Calculated properties

1. Ni(CO)₄ on Ni(111): rev-vdW-DF2 (remark: this method missed its lab check; some starts fell apart, so it may be short-lived) adsorption energy (negative if bound) -2.75 eV, formation energy (against Ni(s), CH4(g), H2O(g) and H2(g)) 5.41 eV
2. wurtzite AlN with In on 50% of the cation sites, stress-free, one quasi-random Al24In24N48 cell: r2SCAN+rVV10 density 5.548 g/cm³, effective polar phonon frequency (perpendicular to c) 549 cm-1, effective polar phonon frequency (along c) 514 cm-1
3. N₂H₄(ads) → 2 NH₂(ads) on Rh(111) with 4.0 preadsorbed Cl atoms per nm², supercell area of 1.01 nm²: harmonic transition-state theory on rev-vdW-DF2 (remark: this method missed its lab check on clean surfaces' barriers) log10 of the forward rate constant in s⁻¹ (200 °C) 9.3, log10 of the forward rate constant in s⁻¹ (300 °C) 10.0, log10 of the forward rate constant in s⁻¹ (400 °C) 10.5, log10 of the backward rate constant in s⁻¹ (300 °C, per site at unit coverages) 0.4
4. Si(OH)₃-SiH₃ + HO₂⁻ reaction in water (Si–Si bond oxidation, silicon cluster model), 1 M etchant solution, multistep oxidation mechanism, no additional H₂O modeled explicitly: LC-ωPBE-D3(BJ)/SMD//B3LYP-D4 (remark: this method missed its lab check; with so few waters the separated reactants lie too high, so the etchant seems too reactive) Gibbs energy barrier at 25 °C (largest rise from the reactants or any minimum reached first) 44.3 kJ/mol, log10 of the Eyring rate per bond in s⁻¹ (25 °C, 1 mol/L of etchant) 5.0